First-principles data

r²SCAN+rVV10 run on I4/m XeIF7(001) on P42/nmc ZrO2(001) finished: work of separation = 0.18 J/m², shortest distance across = 2.64 Å, interface dipole = -0.84 eV
r²SCAN+rVV10 run on orthorhombic Pd₇Se₄(100) on a tetragonal CuMnAs(001) substrate finished: work of separation = 2.94 J/m², shortest distance across = 2.40 Å, contact potential = 0.32 eV
r²SCAN+rVV10 run on film of cubic CdTe(110) on tetragonal ZnSnSb₂(110) (remark: not checked against measurements) finished: valence offset (film less substrate) = -0.76 eV, conduction offset (film less substrate) = 0.11 eV
r²SCAN+rVV10 with HSE06 band edges run on hexagonal NiAs(101̄0) on monoclinic Ta₂O₅(100) (remark: this method failed a lab check: a barrier's change between two metals on one substrate) finished: electron barrier = 1.47 eV, hole barrier = 3.21 eV
r²SCAN+rVV10 run on orthorhombic ZrPtGe(001) on a cubic BaMoO₃(100) substrate finished: work of separation = 2.20 J/m², shortest distance across = 2.09 Å, contact potential = 0.78 eV
r²SCAN with HSE06 band edges run on HfSi₂/N-terminated diamond(001) (remark: this method failed its lab check) finished: electron barrier = 2.75 eV, hole barrier = 2.55 eV
r²SCAN with HSE06 band edges run on La/InAlAs₂(110) (remark: this method failed a lab check: a barrier's change between two contacts on one III–V crystal; this method failed a lab check: a barrier's change between two nitrides or other such compounds on Si or Ge) finished: electron barrier = 0.41 eV, hole barrier = 0.95 eV
r²SCAN+rVV10 run on trigonal BaMg₂P₂(0001) on a rhombohedral YOF(0001) substrate finished: work of separation = 0.46 J/m², shortest distance across = 2.10 Å, interface dipole = 1.07 eV
r²SCAN+rVV10 run on Fd-3m LuRh2(111) on P-3m1 TiSe2(0001) finished: work of separation = 2.16 J/m², shortest distance across = 2.40 Å, contact potential = -1.65 eV
r²SCAN with hybrid band edges run on interface between Dy₀.₈Zr₀.₂O₁.₆ and GaN (remark: a learned potential made the glass; this method failed a lab check: barrier for electrons; 4f levels left out) finished: electron barrier = 1.529 eV
r²SCAN+rVV10 with HSE06 band edges run on cubic TmTl(110) on orthorhombic La₄O₄Se₃(110) (remark: this method failed a lab check: a barrier's change between two metals on one substrate; 4f levels left out) finished: electron barrier = 0.30 eV, hole barrier = 1.93 eV
r²SCAN+rVV10 with HSE06 band edges run on Sn(100) on LiF(001) (rock salt structure) finished: electron barrier = 6.26 eV
r²SCAN run on Hf₂Pd/Ge(001) finished: interface energy = 0.40 J/m²
HSE06 + SOC run on AlSb₀.₆₂₅As₀.₃₇₅/In₀.₁₂₅Al₀.₈₇₅As₀.₉₃₇₅Sb₀.₀₆₂₅ heterojunction, coherently strained to (001)-oriented InP finished: electron barrier from the first layer into the second = -0.211 eV, hole barrier from the first layer into the second = 0.425 eV, calculated first layer's gap = 1.414 eV, calculated second layer's gap = 1.627 eV
HSE06 + SOC run on Ga₀.₆₂₅In₀.₃₇₅As/In₀.₁₂₅Al₀.₈₇₅As₀.₆₈₇₅Sb₀.₃₁₂₅ heterojunction, coherently strained to (001)-oriented InP finished: electron barrier from the first layer into the second = 0.840 eV, hole barrier from the first layer into the second = 0.142 eV, calculated first layer's gap = 0.602 eV, calculated second layer's gap = 1.584 eV
r²SCAN+rVV10 run on cubic HoRh(100) on a cubic AlSb(110) substrate (remark: this method failed a lab check: work of separation) finished: work of separation = 2.99 J/m²
r²SCAN run on NbNi₃/3C-SiC(001) finished: interface energy = 1.23 J/m²
r²SCAN run on V₃B₂/ZnTe(001) finished: interface energy = 2.02 J/m²
r²SCAN+rVV10 with HSE06 band edges run on I-42d CuInSe2(101) on I4/mmm La2O2Te(103) finished: valence offset (film less substrate) = -0.24 eV, conduction offset (film less substrate) = -2.12 eV
r²SCAN+rVV10 run on Fd-3m TiW(100) [bcc (100)] on R-3m CuAlO2(01-12) finished: shortest distance across = 1.90 Å, interface dipole = -0.27 eV
r²SCAN run on aluminum in tantalum at 800 K finished: free energy of segregation to grain boundaries = -0.696 eV, segregation energy at the deepest site = -0.896 eV, volume added per dissolved atom = -2.120 Å³
r²SCAN run on In in place of Si at the interface of NiSi(100) on Si(111), 0.65×10¹⁴ per cm² (remark: an idealized interface; this method failed its lab check) finished: shift of the electron barrier (doped less clean) = 0.02 eV
r²SCAN with hybrid band edges run on interface between La₀.₉Ti₀.₁O₁.₅₅ and SiGe (remark: a learned potential made the glass; this method failed its lab check) finished: electron barrier = 2.375 eV, hole barrier = 1.857 eV
r²SCAN+rVV10 run on P63/mmc WS2(0001) on Pnma GeS(100) finished: work of separation = 0.39 J/m², shortest distance across = 3.31 Å, interface dipole = 0.04 eV